Simulation summary

formula, case, theory, remark, result
interstitial H in amorphous Ga-Zn oxide (Ga:Zn = 1:1), 162-atom sample no. 1, DFT (r2SCAN), "a learned potential made the glass; the activation energy is too high, to judge by measurements", "minimax barrier for long-range diffusion starting at the lowest-energy site, charge state +1 1.22 eV"
gas-phase SbHCl2 fragmenting into SbCl2 and atomic hydrogen, -, ωB97M-V//ωB97X-D3(BJ), not checked against measurements, bond dissociation energy at 0 K 2.57 eV
gas-phase dissociation SeCl(NHMe) → Se(NHMe) + Cl, -, CCSD(T)//ωB97X-D3(BJ), not checked against measurements, bond dissociation energy at 0 K 2.56 eV
α-PbO2-type TiO2 with 1 Al for Ti and 1 Cl for O in 8 formula units, "lowest arrangement found, stress-free, space group P1", r2SCAN+rVV10, not checked against measurements; the α-PbO2-type cell's phonons weren't tested, shortest crystallographic axis length 4.599 angstrom; middle lattice parameter 4.917 angstrom; largest lattice constant 5.570 angstrom; formula-unit volume 31.42 Å³; maximum atomic displacement from ideal positions 0.37 angstrom
[Ga(OH)(H2O)5]2+ = [Ga(OH)2(H2O)4]+ + H+ (aqueous), -, DLPNO-CCSD(T)/CBS//B3LYP-D4 plus ωB97M-V/SMD solvation with no outer waters and a literature proton hydration energy, the same calculation in ωB97M-V/SMD missed its lab check; the method's mean absolute error on like measurements is 4.4 log units, pKa (25 °C) -0.1
isolated B⁰–Si⁰ atom pair, "lowest electronic state found, spin-unrestricted", scalar-relativistic MP2, "less sure, as one determinant describes the pair poorly; unlike r2SCAN's", net unpaired electron count at an internuclear distance of 1.4 Å 3
"van der Waals homobilayer of HfSe2 (twist angle θ = 0°, AbC BcA stacking)", "sites lettered from the bottom, anions in capitals", rev-vdW-DF2 with spin-orbit coupling, not checked against measurements, VBM at Γ relative to the vacuum level above -5.436 eV; layer 1 contribution to the VBM (layers counted from the bottom) 50 %; layer 2 contribution to the VBM (layers counted from the bottom) 50 %; conduction band minimum at M relative to the top vacuum level -5.257 eV; layer-projected weight of the conduction band minimum (CBM) on layer 1 from the bottom 50 %; layer-projected weight of the conduction band minimum (CBM) on layer 2 from the bottom 50 %
c-In2O3, "fluorine in an interstitial position, charge -1, atom: F with 4 In at 2.23 to 2.44 Å and 6 O at 2.45 to 2.55 Å, part of the defect", HSE06 ΔSCF on r2SCAN geometries, "such values missed their lab check, which had only other elements", ΔEB(F 1s) relative to F_O (q = +1) -2.19 eV
"ZnEt2 adsorbed on chlorinated rutile TiO2(110), with 2.6 terminal Cl and 2.6 bridging Cl per nm²", "coverage 0.87 per nm², reacted: split into Zn (on Cl and O) and C4H10 (unbound), 2 Zn-C bonds opened and 1 C-C bond formed", rev-vdW-DF2//r2SCAN+rVV10, "not checked against measurements; electrons probably enter the slab's conduction band, so it's sensitive to the cell and method; depends on the slab's thickness; other products may be lower", reactive adsorption energy E_ads vs. gas-phase adsorbate (more negative = stronger binding) -2.62 eV
amorphous InGaZnO_x (In/Ga/Zn molar ratio 1/1/4), "Zn atom (bonded to 4 O and 1 H; to 5 O without the defect; 1.78 Å from the defect) at interstitial H (charge -1; as H on metal; nearest metals Zn at 1.6 Å, Zn at 1.8 Å, In at 2.9 Å, Zn at 3.0 Å and In at 3.3 Å)", DFT (r2SCAN), "such values missed their lab check; a learned potential made the glass; usually not the lowest form at this charge; the sign means little, as η is near 1", electric quadrupole interaction constant C_Q(⁶⁷Zn) -16.8 MHz; electric field gradient asymmetry parameter 0.90
SiO2/GaN stack with interfaces on the polar GaN faces, Ga atom (bonded to 4 N at 1.89 to 2.20 Å; 2.0 Å from the defect's centre; 3.2 Å into the GaN from the interface at the N face (000-1) of GaN) at interstitial H (charge +1; 5.2 Å into the GaN from the interface at the N face (000-1) of GaN) in a stack, PBEsol ΔSCF on HSE06 geometries, atoms' shifts narrowly missed their lab check; one small model of the interface, Ga 2p CLS vs. the same atom with the defect absent 0.94 eV; initial-state component of the Ga 2p CLS vs. the same atom in the defect-free cell 1.01 eV; final-state relaxation contribution to the Ga 2p BE shift vs. the same atom with no defect -0.07 eV
CH3NH2 on Si-terminated NbSi2(10-12), -, RPBE//rev-vdW-DF2, the same calculation in rev-vdW-DF2 missed its lab check; the surface itself rearranges, "adsorbate binding energy (negative = attractive) -0.42 eV; formation energy relative to CH4(g), NH3(g) and H2(g) 0.74 eV"